{"formula": "Ta₂Ni₃Ru₃", "sg": "P-6m2, No. 187", "xc": "DFT-r2SCAN", "mass per unit volume [g/cm³]": 13.01, "E_compound − E_competing phases [meV/atom]": 70, "cohesion energy [eV/atom]": 6.33, "N(E_F) [per eV per atom]": 0.63}
{"formula": "MgCdZn₂Te₄", "sg": "I-42m, No. 121", "xc": "DFT-r2SCAN", "mass per unit volume [g/cm³]": 5.11, "E_compound − E_competing phases [meV/atom]": 15, "cohesion energy [eV/atom]": 2.52}
{"formula": "BaSrTa2O6", "sg": "Fm-3m", "xc": "DFT-r2SCAN", "mass per unit volume [g/cm³]": 8.46, "E_compound − E_competing phases [meV/atom]": 61, "cohesion energy [eV/atom]": 6.81, "N(E_F) [per eV per atom]": 0.23}
{"formula": "Mg₇Sb₁₀O₁₈Br₈", "sg": "P-1, No. 2", "xc": "r²SCAN+U+rVV10", "mass per unit volume [g/cm³]": 4.76, "E_compound − E_competing phases [meV/atom]": -12}
{"formula": "SrTi₂Nb₂O₆", "sg": "P4/mmm, No. 123", "xc": "DFT-HSE06", "mass per unit volume [g/cm³]": 5.82, "E_compound − E_competing phases [meV/atom]": 50}
{"formula": "Zr4C2O", "sg": "C2/m", "xc": "DFT-r2SCAN", "mass per unit volume [g/cm³]": 6.61, "E_compound − E_competing phases [meV/atom]": 55, "cohesion energy [eV/atom]": 7.26, "N(E_F) [per eV per atom]": 0.35}
{"formula": "Zr2GeN", "sg": "P63/mmc", "xc": "DFT-r2SCAN", "mass per unit volume [g/cm³]": 7.04, "E_compound − E_competing phases [meV/atom]": 138, "cohesion energy [eV/atom]": 6.29, "N(E_F) [per eV per atom]": 0.39}
{"formula": "Sr₂Ga₃", "sg": "Cmcm, No. 63", "xc": "DFT-r2SCAN", "mass per unit volume [g/cm³]": 4.58, "E_compound − E_competing phases [meV/atom]": 9, "cohesion energy [eV/atom]": 2.97, "N(E_F) [per eV per atom]": 0.51}
{"formula": "Cu₈Ga₇TcO₁₆", "sg": "P1, No. 1", "xc": "DFT-r2SCAN", "mass per unit volume [g/cm³]": 5.99, "E_compound − E_competing phases [meV/atom]": 235, "cohesion energy [eV/atom]": 4.45}
{"formula": "Ca₂NiAlO₅", "sg": "Ima2, No. 46", "xc": "DFT-r2SCAN", "mass per unit volume [g/cm³]": 3.96, "E_compound − E_competing phases [meV/atom]": 17, "cohesion energy [eV/atom]": 5.63, "N(E_F) [per eV per atom]": 0.08}
{"formula": "Ge5Te4Se", "sg": "Imm2", "xc": "r²SCAN+rVV10", "mass per unit volume [g/cm³]": 6.03, "E_compound − E_competing phases [meV/atom]": 45, "cohesion energy [eV/atom]": 3.36}
{"formula": "Pb₂Mn₂CrO₉", "sg": "P-1, No. 2", "xc": "r²SCAN+U", "mass per unit volume [g/cm³]": 6.51, "E_compound − E_competing phases [meV/atom]": -6}
{"formula": "LuMn₆Ge₆", "sg": "P6/mmm, No. 191", "xc": "DFT-r2SCAN", "mass per unit volume [g/cm³]": 8.35, "E_compound − E_competing phases [meV/atom]": 4, "cohesion energy [eV/atom]": 3.89, "N(E_F) [per eV per atom]": 0.24}
{"formula": "Ba2GeTe4", "sg": "P21/m", "xc": "r²SCAN+rVV10", "mass per unit volume [g/cm³]": 5.37, "E_compound − E_competing phases [meV/atom]": 33, "cohesion energy [eV/atom]": 3.87}
{"formula": "Ce₂MgNi₂", "sg": "P4/mbm, No. 127", "xc": "r²SCAN+rVV10", "mass per unit volume [g/cm³]": 6.99, "E_compound − E_competing phases [meV/atom]": 99, "cohesion energy [eV/atom]": 4.28, "N(E_F) [per eV per atom]": 1.28}
{"formula": "Sc2SbS", "sg": "Pnma", "xc": "DFT-r2SCAN", "mass per unit volume [g/cm³]": 4.58, "E_compound − E_competing phases [meV/atom]": -10, "cohesion energy [eV/atom]": 5.01, "N(E_F) [per eV per atom]": 0.36}
{"formula": "LiGe₃SbTe₅", "sg": "R3m, No. 160", "xc": "r²SCAN+rVV10", "mass per unit volume [g/cm³]": 5.98, "E_compound − E_competing phases [meV/atom]": 33, "cohesion energy [eV/atom]": 3.13}
{"formula": "La₂Bi", "sg": "I4/mmm, No. 139", "xc": "r²SCAN+rVV10", "mass per unit volume [g/cm³]": 7.96, "E_compound − E_competing phases [meV/atom]": -32, "cohesion energy [eV/atom]": 4.60, "N(E_F) [per eV per atom]": 0.79}
{"formula": "Ba₄CeTiO₈", "sg": "Cmmm, No. 65", "xc": "DFT-r2SCAN", "mass per unit volume [g/cm³]": 6.04, "E_compound − E_competing phases [meV/atom]": 22, "cohesion energy [eV/atom]": 6.07}
{"formula": "SrTl₂", "sg": "P6₃/mmc, No. 194", "xc": "DFT-r2SCAN", "mass per unit volume [g/cm³]": 8.72, "E_compound − E_competing phases [meV/atom]": -47, "cohesion energy [eV/atom]": 2.43, "N(E_F) [per eV per atom]": 0.18}
{"formula": "AlRu2O6", "sg": "P42/mnm", "xc": "DFT-r2SCAN", "mass per unit volume [g/cm³]": 6.02, "E_compound − E_competing phases [meV/atom]": -7, "cohesion energy [eV/atom]": 5.42, "N(E_F) [per eV per atom]": 0.08}
{"formula": "La₂Cu₂Ga", "sg": "Immm, No. 71", "xc": "DFT-r2SCAN", "mass per unit volume [g/cm³]": 7.19, "E_compound − E_competing phases [meV/atom]": 48, "cohesion energy [eV/atom]": 4.04, "N(E_F) [per eV per atom]": 0.93}
{"formula": "Ca3Pt4Al7", "sg": "C2/m", "xc": "DFT-r2SCAN", "mass per unit volume [g/cm³]": 7.00, "E_compound − E_competing phases [meV/atom]": 48, "cohesion energy [eV/atom]": 4.79, "N(E_F) [per eV per atom]": 0.36}
{"formula": "KAg6Se4", "sg": "I4/mmm", "xc": "DFT-r2SCAN", "mass per unit volume [g/cm³]": 6.48, "E_compound − E_competing phases [meV/atom]": 26, "cohesion energy [eV/atom]": 2.87, "N(E_F) [per eV per atom]": 0.36}
{"formula": "cubic yttrium oxide", "xc": "r²SCAN+rVV10", "mass per unit volume [g/cm³]": 5.06, "E_compound − E_competing phases [meV/atom]": -544, "cohesion energy [eV/atom]": 7.37, "expt.": "density = 5.03 g/cm³ (cubic, X-ray density), cohesive energy = 7.27 eV per atom (cubic, atomization enthalpy at 298 K, thermochemical cycle)"}
{"formula": "TiGeO4", "sg": "I41md", "xc": "r²SCAN+rVV10", "mass per unit volume [g/cm³]": 5.20, "E_compound − E_competing phases [meV/atom]": 48, "cohesion energy [eV/atom]": 5.99}
{"formula": "rhombohedral bismuth", "sg": "R-3m, No. 166", "xc": "DFT-r2SCAN", "mass per unit volume [g/cm³]": 9.43, "E_compound − E_competing phases [meV/atom]": 0, "cohesion energy [eV/atom]": 2.28, "N(E_F) [per eV per atom]": 0.09, "expt.": "density = 9.75 g/cm³ (trigonal, 298 K), cohesive energy = 207 kJ/mol (atomisation energy)"}
{"formula": "Zr₄₀Si₁₀N₁₉Cl", "sg": "Cm, No. 8", "case": "NSP calculation", "xc": "DFT-r2SCAN", "mass per unit volume [g/cm³]": 6.46, "cohesion energy [eV/atom]": 6.62, "N(E_F) [per eV per atom]": 0.427}
{"formula": "Nd₈Cr₇RhO₂₄", "sg": "P-1, No. 2", "xc": "r²SCAN+U", "mass per unit volume [g/cm³]": 7.15, "E_compound − E_competing phases [meV/atom]": 5}
{"formula": "BeInAlTe₄", "sg": "I-4, No. 82", "xc": "r²SCAN+rVV10", "mass per unit volume [g/cm³]": 5.17, "E_compound − E_competing phases [meV/atom]": -4, "cohesion energy [eV/atom]": 3.36}
{"formula": "Ca₂IrO₅", "sg": "Pnma, No. 62", "xc": "r²SCAN+rVV10", "mass per unit volume [g/cm³]": 5.94, "E_compound − E_competing phases [meV/atom]": 61, "cohesion energy [eV/atom]": 5.36}
{"formula": "Na2ZnSnS4", "sg": "I-4", "xc": "DFT-r2SCAN", "mass per unit volume [g/cm³]": 3.03, "E_compound − E_competing phases [meV/atom]": 29, "cohesion energy [eV/atom]": 3.32}